Task: estimate the PET-MAD corrected by r2SCAN+rVV10, by classical dynamics at 300 K result for MgF2 in P2/m (temperature: 800).
Answer: linear thermal expansion at 300 K in dynamics under a potential corrected by DFT 11.6 10⁻⁶/K

Task: estimate the PET-MAD corrected by r2SCAN, by classical dynamics at 300 K result for Y2TeO6 in P42/mnm (temperature: 1600).
Answer: linear thermal expansion at 300 K in dynamics under a potential corrected by DFT 1.1 10⁻⁶/K